GGA-PBEsol predicts that Ba2SrCaTe4 in P2/m has a V/N of 37.8 Å^3/atom.
GGA-PBEsol gives Ca3Cu7ZnAg in R-3m a V/N of 16.2 Å^3/atom.